Compound  Space group  System  Theory  Remark  Result
InGa2P3 (indium gallium phosphide)  #3  neutral Ga vacancy (site 2 of 3), cell size N_atoms = 24  HSE06  doubtful: a missing or small moment may come from starting with too little spin, or none  calculated gap between filled and empty levels 0.000 eV
WMoS2SeTe  P3m1  -  optPBE-vdW  -  calculated gap between filled and empty levels 0.000 eV
Hf2ZrS4Se2  -  V substituting for Zr in a sheet, 1 in 4  PBEsol  doubtful  calculated gap between filled and empty levels 0.054 eV
ScVCr2O6  R3  Zn substituting for Cr (site 1 of 2), 1 in 8  HSE06  -  calculated gap between filled and empty levels 0.567 eV; net spin moment of the cell 14 μB; largest spin moment on one atom 2.856 μB
CaSnP2O8  #12  substitutional Si impurity at the P site, sublattice concentration 1/6  HISS  -  calculated gap between filled and empty levels 3.454 eV; net spin moment of the cell 1 μB; largest spin moment on one atom 0.748 μB
Al2NP  Cm  Ge substituting for P (site 1 of 2), 1 in 8  B3PW91  -  calculated gap between filled and empty levels 0.000 eV
Sc3VO6  R-3  Zr substituting for Sc, 8.33% Zr  HSE06  -  calculated gap between filled and empty levels 0.609 eV; net spin moment of the cell 9 μB; largest spin moment on one atom 2.545 μB
Sc8S4AsSe7  #5  dopants on mutually distant sites  LDA  -  calculated gap between filled and empty levels 0.000 eV
cotunnite HfO2  -  substitutional Fe impurity at the Hf site, sublattice concentration 1/8  HSE06  -  calculated gap between filled and empty levels 2.659 eV; net spin moment of the cell 4 μB; largest spin moment on one atom 3.187 μB
Fr2AsCl5  #107  neutral Cl vacancy (site 2 of 2), cell size N_atoms = 32  HISS  -  calculated gap between filled and empty levels 2.577 eV; net spin moment of the cell 1 μB; largest spin moment on one atom 0.381 μB
Sn3Si13  Pm  Pb substituting for Sn (site 2 of 3), 1 in 6  LDA  -  calculated gap between filled and empty levels 0.000 eV
Te  #152  substitutional Ca, x_Ca = 5.56%  vdW-DF3-opt1  -  calculated gap between filled and empty levels 0.000 eV
Sn4S3Se5  #156  substitutional As impurity at the Se site (site 2 of 5), sublattice concentration 1/15  DSH  -  calculated gap between filled and empty levels 0.000 eV
Ba2UNiO6 (barium uranium nickel oxide)  #225  substitutional N impurity at the O site, sublattice concentration 1/18  HSE06  -  calculated gap between filled and empty levels 1.084 eV; net spin moment of the cell 5 μB; largest spin moment on one atom 1.697 μB
MgZn3S4 (magnesium zinc sulfide)  #121  substitutional Sb impurity at the S site, sublattice concentration 1/16  HSEsol  -  calculated gap between filled and empty levels 0.000 eV
Cu2FeSnS4  I-42m  Zn substituting for Cu, 1 in 8  r2SCAN  not the ground state  calculated gap between filled and empty levels 0.000 eV
Cr-Ga compound CrGa3  #136  neutral Ga-on-Cr antisite defect, cell size N_atoms = 32  WC  -  calculated gap between filled and empty levels 0.000 eV
BiSO  #139  neutral Bi vacancy, cell size N_atoms = 30  DD-RSH-CAM  -  calculated gap between filled and empty levels 0.000 eV
Al6P2As3Sb  #25  neutral As vacancy (site 2 of 3), cell size N_atoms = 24  LDA  -  calculated gap between filled and empty levels 0.000 eV
Sc7NiBr12 (scandium nickel bromide)  #148  -  PBEsol0  -  calculated gap between filled and empty levels 1.802 eV; largest spin moment on one atom 0.661 μB
Ba2CuBiO6  I4/mmm  Cd substituting for Cu, 1 in 4  r2SCAN  -  calculated gap between filled and empty levels 0.000 eV
Mg2AuGaSe4  I-42m  neutral Ga vacancy, 32-atom cell  r2SCAN  -  calculated gap between filled and empty levels 0.000 eV
La3CuSiS7  #173  substitutional Bi impurity at the Si site, sublattice concentration 1/4  PBE0-1/3  -  calculated gap between filled and empty levels 1.942 eV; net spin moment of the cell 1 μB; largest spin moment on one atom 0.234 μB
La6SiGe2Se3  C2/m  neutral Ge vacancy, 36-atom cell  HSE06  -  calculated gap between filled and empty levels 0.000 eV
In3N2P  #1  -  r2SCAN+D3(BJ)-ATM  -  calculated gap between filled and empty levels 0.000 eV
CdHg2Se2Te  #8  substitutional S impurity at the Te site, sublattice concentration 1/6  OFR2  -  calculated gap between filled and empty levels 0.022 eV
monoclinic In2Ge2O7  -  substitutional Cu impurity at the Ge site, sublattice concentration 1/6  MS-B86bl  -  calculated gap between filled and empty levels 0.578 eV
InSb2Se3  #164  neutral Sb vacancy (3-fold site), cell size N_atoms = 48  HSE06+D3(BJ)  -  calculated gap between filled and empty levels 0.000 eV
Cr2Ag2SbS6  #12  substitutional Mn impurity at the Cr site, sublattice concentration 1/6  r2SCAN+rVV10  -  calculated gap between filled and empty levels 0.123 eV
SrUSe2O8  #2  substitutional F impurity at the O site (site 5 of 8), sublattice concentration 1/16  HISS  -  calculated gap between filled and empty levels 3.068 eV; net spin moment of the cell 1 μB; largest spin moment on one atom 0.151 μB
In2AsSb  #1  substitutional Sn impurity at the Sb site (site 1 of 2), sublattice concentration 1/8  HSE06  -  calculated gap between filled and empty levels 0.000 eV
Ag2Cd4Tl2S7Cl  #1  dopant pair: middle  LDA  -  calculated gap between filled and empty levels 0.391 eV